DFT results

CoPt2Ni2 (R3m), neutral missing Co atom (VCo), simulation box of 35 atoms / HSE06 hybrid DFT (remark: doubtful: the cells may be in different spin or electronic states, so their differences needn't come from the stated change) / net spin moment of the cell 31.75 μB / largest spin moment on one atom 2.351 μB
Ca2Al2O5 (Ima2), Ca-site In (InCa), substituted fraction x = 1/8 / r2SCAN meta-GGA / net spin moment of the cell 1 μB / largest spin moment on one atom 0.259 μB
NaHF2 (Pnnm), neutral missing F atom (VF), simulation box of 32 atoms / DFT-LDA / net spin moment of the cell 1 μB / largest spin moment on one atom 0.096 μB
cubic AlN (F-43m), Al-site Ni (NiAl), substituted fraction x = 1/27 / TM / net spin moment of the cell 3.003 μB / largest spin moment on one atom 1.711 μB
akimotoite (MgSiO3) (R-3), Ir substituting for Mg, 1 in 14 / r2SCAN meta-GGA / net spin moment of the cell 1 μB
CsHPtF6 (C2), neutral F interstitial, 36-atom cell / r2SCAN+rVV10 / net spin moment of the cell 1 μB / largest spin moment on one atom 0.253 μB
Cs2TeCl4I2 (I4/mmm), neutral missing Te atom (VTe), simulation box of 36 atoms / r2SCAN meta-GGA / net spin moment of the cell 4 μB / largest spin moment on one atom 0.782 μB
RbBrCl2 (R-3m), Te substituting for Br, 1 in 12 / r2SCAN meta-GGA / net spin moment of the cell 1 μB / largest spin moment on one atom 0.419 μB
ordered Mg0.5Zn0.5S (P3m1), Mg-site Cu (CuMg), substituted fraction x = 1/9 / r2SCAN meta-GGA / net spin moment of the cell 0.999 μB / largest spin moment on one atom 0.408 μB
AgCN4H4 (P-1), neutral native H interstitial (H_i), simulation box of 40 atoms / r2SCAN+D3(BJ)-ATM (remark: doubtful: the cell isn't fully relaxed) / net spin moment of the cell 1 μB / largest spin moment on one atom 0.223 μB
K2CrOF5 (C2/c), neutral missing O atom (VO), simulation box of 36 atoms / r2SCAN meta-GGA / net spin moment of the cell 6 μB / largest spin moment on one atom 2.446 μB
orthorhombic MgSiN2 (Pna21), Mg-site Rh (RhMg), substituted fraction x = 1/8 / PBEsol+SOC / net spin moment of the cell 0.999 μB / largest spin moment on one atom 0.613 μB / largest orbital moment on one atom, in size 0.209 μB
La2Ni2O5 (C2/c), O-site S (SO) (4-fold site), substituted fraction x = 1/20 / r2SCAN+rVV10 / net spin moment of the cell 8 μB / largest spin moment on one atom 1.593 μB
InGaSe2 (P-6m2), Pb substituting for Ga (next to 1 In and 3 Se), 1 in 12 / rVV10 (remark: doubtful) / net spin moment of the cell 0.333 μB / largest spin moment on one atom 0.035 μB
MgC2 (P42/mnm), Mg-site Au (AuMg), substituted fraction x = 1/16 / DFT (PBEsol) / net spin moment of the cell 1 μB / largest spin moment on one atom 0.335 μB
ZnCr2GeO6 (R3), Ge-site Sn (SnGe), substituted fraction x = 1/4 / r2SCAN+rVV10 / net spin moment of the cell 24 μB / largest spin moment on one atom 2.592 μB
Mg2ZnS3 (Cc), Mg-site In (InMg) (site 2 of 2), substituted fraction x = 1/12 / DFT (PBEsol) (remark: doubtful: the moment doesn't fit the electron count, so bands are partly filled on this k-mesh) / net spin moment of the cell 0.889 μB / largest spin moment on one atom 0.202 μB
MgGeNb2O8 (Cm), Nb-site Mo (MoNb) (site 2 of 2), substituted fraction x = 1/8 / DFT (PBEsol) / net spin moment of the cell 1 μB
Li2MgIrO4 (P2/m), neutral Mg vacancy, 32-atom cell / HSE06 hybrid DFT / net spin moment of the cell 5.998 μB / largest spin moment on one atom 0.890 μB
rocksalt YN (Fm-3m), Y-site Pb (PbY), substituted fraction x = 1/16 / MS-B86bl (remark: doubtful) / net spin moment of the cell 0.472 μB / largest spin moment on one atom 0.096 μB
In6ReO12 (R-3), neutral interstitial H (H_i), simulation box of 38 atoms / r2SCAN meta-GGA / net spin moment of the cell 3 μB
AgC6F5 (Cmcm), C-site B (BC) (site 1 of 4), B doping level: 8.33% / DFT-LDA (remark: doubtful) / net spin moment of the cell 0.439 μB / largest spin moment on one atom 0.082 μB
Cu2NiSnO4 (P2/m), neutral Ni vacancy, 32-atom cell / N12 / net spin moment of the cell 4.001 μB / largest spin moment on one atom 1.371 μB
GdVO4 (I41/amd), Y substituting for Gd, 1 in 6 / r2SCAN meta-GGA / net spin moment of the cell 35 μB / largest spin moment on one atom 6.751 μB
GeO2 (Ama2), O-site P (PO) (site 2 of 3), substituted fraction x = 1/24 / r2SCAN meta-GGA / net spin moment of the cell 1 μB / largest spin moment on one atom 0.491 μB
Rb4K2Fe2O5 (Cm), K-site Sr (SrK), substituted fraction x = 1/4 / HLE16 (remark: doubtful: the moment doesn't fit the electron count, so bands are partly filled on this k-mesh) / net spin moment of the cell 7.181 μB / largest spin moment on one atom 3.404 μB
3R-MoS2, Mo-site Rh (RhMo), Rh doping level: 14.3% / r2SCAN+rVV10 (remark: doubtful: the moment doesn't fit the electron count, so bands are partly filled on this k-mesh) / net spin moment of the cell 1.11 μB / largest spin moment on one atom 0.286 μB
In2B5N7 (Cm), B-site Si (SiB) (site 4 of 5), substituted fraction x = 1/15 / r2SCAN+rVV10 (remark: doubtful) / net spin moment of the cell 0.926 μB
ordered In0.75Al0.25As (R3m), neutral missing As atom (VAs) (site 6 of 8), simulation box of 48 atoms / DFT-LDA (remark: doubtful) / net spin moment of the cell 0.340 μB / largest spin moment on one atom 0.077 μB
GaAl4P4As (R3m), neutral Al vacancy (site 3 of 4), 70-atom cell / DFT (PBEsol) (remark: doubtful: the moment doesn't fit the electron count, so bands are partly filled on this k-mesh) / net spin moment of the cell 1.204 μB / largest spin moment on one atom 0.264 μB
Yb4Rh7Sb6 (Im-3m), Rh-site Co (CoRh) (6-fold site), substituted fraction x = 1/14 / AM05 (remark: doubtful; 4f moments left out) / net spin moment of the cell 1.385 μB
MgPb3Sn2Se6 (P3m1), neutral Pb antisite on the Se site (PbSe) (site 6 of 6), simulation box of 36 atoms / DFT (PBEsol) (remark: doubtful) / net spin moment of the cell 0.158 μB / largest spin moment on one atom 0.029 μB